DFT results

[r2SCAN on HSE06 geometries] monoclinic HfO2, Sc(Hf)–Y(Hf) center, charge -1, spin 1/2, about C1 symmetry, nucleus: Hf with 7 O at 2.03 to 2.22 Å, 2.22 Å from the atom with the most spin (remark: this charge is never the stable one; the isotropic part lacks core polarization): Hf-177 isotropic HFCC = -14.1 MHz, axial part (A∥ − A_iso)/2 of the ¹⁷⁷Hf hyperfine tensor = -0.57 MHz